Calculated properties

Within r2SCAN+rVV10, CaSiCl [No. 166] is found to have an n-type DOS effective mass of 1.9 m_0, an electron effective density of states (Nc) at 300 K of 6.5e+19 per cm³, an energy difference between the first and second conduction bands of 1.74 eV, an effective mass of holes of 1.0 m_0, a mdh* of 1.0 m_0 and a valence-band effective DOS at 300 K of 2.5e+19 per cm³.
Within DFT-r2SCAN, layered perovskite In2La2BaO7 is found to have an n-type DOS effective mass of 0.44 m_0, an electron effective density of states (Nc) at 300 K of 7.4e+18 per cm³, an energy difference between the first and second conduction bands of 0.05 eV, an effective mass of holes of 0.97 m_0, a mdh* of 2.6 m_0 and a valence-band effective DOS at 300 K of 1.1e+20 per cm³.
Within DFT-r2SCAN, Ra2CmTaO6 [No. 225] is found to have an n-type DOS effective mass of 2.1 m_0, an electron effective density of states (Nc) at 300 K of 7.6e+19 per cm³, a gap to the next-higher conduction band in the same spin channel of 0.00 eV, an energy of the opposite-spin conduction band minimum above the CBM of 0.28 eV, an effective mass of holes of 1.3 m_0 and a mdh* of 4.4 m_0.
TeBr2 [P1] was studied in r2SCAN+rVV10, where its n-type DOS effective mass equals 2.1 m_0, its electron effective density of states (Nc) at 300 K equals 7.4e+19 per cm³, its energy difference between the first and second conduction bands equals 0.12 eV, its effective mass of holes equals 1.4 m_0, its mdh* equals 2.2 m_0 and its valence-band effective DOS at 300 K equals 8.4e+19 per cm³.
Within DFT-r2SCAN, GdTbAg2Se4 [Cmm2] is found to have an n-type DOS effective mass of 0.38 m_0, an electron effective density of states (Nc) at 300 K of 5.8e+18 per cm³, a gap to the next-higher conduction band in the same spin channel of 0.26 eV, an effective mass of holes of 0.61 m_0, a mdh* of 0.59 m_0 and a valence-band effective DOS at 300 K of 1.1e+19 per cm³.
potassium gallium hydride (K3GaH6) [No. 36] was studied in DFT-r2SCAN, where its n-type DOS effective mass equals 2.2 m_0, its electron effective density of states (Nc) at 300 K equals 8.3e+19 per cm³, its energy difference between the first and second conduction bands equals 0.00 eV, its effective mass of holes equals 2.5 m_0, its mdh* equals 6.3 m_0 and its valence-band effective DOS at 300 K equals 4e+20 per cm³.
Within DFT-r2SCAN, SrRh2Se4O12 [No. 10] is found to have an n-type DOS effective mass of 3.4 m_0, an electron effective density of states (Nc) at 300 K of 1.6e+20 per cm³, an energy difference between the first and second conduction bands of 0.09 eV, an effective mass of holes of 3.4 m_0, a mdh* of 4.8 m_0 and a valence-band effective DOS at 300 K of 2.6e+20 per cm³.
MnTa2O6 [P42/mnm] was studied in r2SCAN+U, where its n-type DOS effective mass equals 2.4 m_0, its electron effective density of states (Nc) at 300 K equals 9.5e+19 per cm³, its gap to the next-higher conduction band in the same spin channel equals 0.05 eV, its effective mass of holes equals 4.6 m_0, its mdh* equals 3.6 m_0 and its valence-band effective DOS at 300 K equals 1.7e+20 per cm³.